Crystal & Symmetry & observed & Functional & Remark & Result \\
\hline
monoclinic CaMnCmTiO$_{6}$ & Pc, no. 7 & - & r²SCAN+U & - & total magnetization 3 μB per formula unit; μ_0M_s 0.30 T \\
NaBr3 & Pnma & - & r²SCAN+rVV10 & - & E$_{form}$ -0.8 eV/atom \\
rhombohedral KZr$_{2}$(AsO$_{4}$)$_{3}$ & R-3c, no. 167 & - & DFT-r2SCAN & - & E$_{form}$ -2.3 eV/atom \\
tetragonal ZrTiBi$_{4}$ intermetallic & I422, no. 97 & - & r²SCAN+rVV10 & - & small-sphere absorption in water over the 400–700 nm range 8.8 μm²/μm³; small-sphere absorption in water over the 700–1350 nm range 3.2 μm²/μm³ \\
rhombohedral rubidium yttrium platinum oxide Rb$_{3}$Y$_{3}$PtO$_{8}$ & R-3m, no. 166 & - & r²SCAN shifted to the HSE06 gap & - & n$_{⊥c}$ (λ = 589 nm) 1.97; refractive index for 589 nm light polarised parallel to the c-axis 1.83 \\
triclinic sodium lithium neptunium oxide Na$_{3}$LiNp$_{2}$O$_{6}$ & P-1, no. 2 & - & DFT-r2SCAN & - & electron effective mass at 19° from the normal to the ab plane 8.2 m_e \\
ZrTiC & Pmmn & - & DFT-r2SCAN & - & elastic stiffness C11 315 GPa; elastic stiffness C12 81.8 GPa; elastic stiffness C13 67.0 GPa; elastic stiffness C22 330 GPa; elastic stiffness C23 88.1 GPa; elastic stiffness C33 165 GPa \\
tetragonal erbium protactinium oxide ErPa$_{4}$O$_{10}$ & I4/m, no. 87 & - & DFT-r2SCAN & 4f levels left out & net magnetic moment excluding 4f moments 3 μB per formula unit; μ₀M (excl. 4f moments) 0.18 T; P(E$_{F}$) in % without 4f magnetic moments 97 \\
trigonal calcium tantalum oxide Ca$_{4}$Ta$_{2}$O$_{9}$ & P-3c1, no. 165 & - & DFT-r2SCAN & - & shear modulus G 56.5 GPa; elastic modulus 148 GPa; transverse contraction ratio 0.31; theoretical density 5.48 g/cm3; bulk modulus 126 GPa; A^U 0.35 \\
cubic Ni$_{24}$Pt$_{5}$ intermetallic & I-43m, no. 217 & - & DFT-r2SCAN & - & E$_{form}$ 0.0 eV/atom \\
cubic NiInBi intermetallic & F-43m, no. 216 & - & DFT-r2SCAN & - & shear modulus G 29.6 GPa; elastic modulus 79.3 GPa; transverse contraction ratio 0.34; theoretical density 9.78 g/cm3; bulk modulus 82.0 GPa; A^U 0.51 \\
orthorhombic strontium palladium zinc germanide SrPdZn$_{2}$Ge & Imm2, no. 44 & - & DFT-r2SCAN & - & reflectance dip wavelength 660 nm; minimum reflectance of the dip 55 % \\
monoclinic Mn$_{2}$NbO$_{3}$(PO$_{4}$) & Cm, no. 8 & - & r²SCAN+U & - & elastic stiffness C11 270 GPa; elastic stiffness C12 80.3 GPa; elastic stiffness C13 90.0 GPa; elastic stiffness C22 130 GPa; elastic stiffness C23 94.2 GPa; elastic stiffness C33 148 GPa \\
tetragonal Rh$_{2}$IrCu intermetallic & P4/mmm, no. 123 & - & DFT-r2SCAN & - & bulk modulus 259 GPa \\
pyrochlore Tl$_{2}$Mn$_{2}$O$_{7}$ & - & optical gap = 1.6 eV (pyrochlore, 295 K, approximate, from onset of optical conductivity, reflectivity Kramers-Kronig analysis) & DFT-HSE06 & - & theoretical direct gap E$_{g}$^dir 1.82 eV; theoretical E$_{g}$^SOC 1.18 eV \\
trigonal magnesium zirconium titanium carbide Mg$_{2}$Zr$_{3}$TiC$_{2}$ & P3m1, no. 156 & - & DFT-r2SCAN & - & DOS at the Fermi level 0.69 per eV per atom \\
triclinic La$_{3}$PtCu intermetallic & P-1, no. 2 & - & DFT-r2SCAN & - & net spin moment with SOC 0.25 μB per formula unit \\
monoclinic TaNb$_{4}$Au intermetallic & P2/m, no. 10 & - & DFT-r2SCAN & - & imaginary part of the interband dielectric function at 0.5 eV 100; imaginary part of the interband dielectric function at 0.75 eV 82; imaginary part of the interband dielectric function at 1 eV 59; imaginary part of the interband dielectric function at 1.25 eV 46; imaginary part of the interband dielectric function at 1.5 eV 35; imaginary part of the interband dielectric function at 2 eV 26 \\
tetragonal FeNiAl$_{2}$ intermetallic & P4/mmm, no. 123 & - & DFT-r2SCAN & - & Fe-3d N(E$_{F}$) per eV per Fe atom 1.21; Ni-3d N(E$_{F}$) per eV per Ni atom 0.40; Al-3p N(E$_{F}$) per eV per Al atom 0.14 \\
triclinic Ag$_{3}$SbF$_{12}$ & P-1, no. 2 & - & DFT-r2SCAN & - & elastic stiffness C45 1.5 GPa; elastic stiffness C46 -2.5 GPa; elastic stiffness C56 -0.7 GPa \\
Ba2CuGa3Al4 & P-4m2 & - & DFT-r2SCAN & - & average imaginary part of the interband relative permittivity (800–2500 nm) 30 \\
CrF4 & P21/c & - & r²SCAN+U+rVV10 & - & in-plane electron mass 14 m_e; electron effective mass for density of states calculations 4.8 m_e; effective DOS N$_{c}$ (T = 300 K) 2.6e+20 cm^-3; E(next same-spin CB) − E(lowest CB) 0.04 eV; separation between the spin-up and spin-down conduction band minima 1.53 eV; hole mass 18 m_e \\
cubic gold titanium sulfide AuTi$_{2}$S$_{4}$ & Fd-3m, no. 227 & - & DFT-r2SCAN & - & elastic stiffness C11 124 GPa; elastic stiffness C12 84.5 GPa; elastic stiffness C44 34.1 GPa \\
K3Y3USe8 & R-3m & - & r²SCAN+rVV10 shifted to the HSE06 gap & - & n$_{⊥c}$ (λ = 589 nm) 2.31; refractive index for 589 nm light polarised parallel to the c-axis 2.12 \\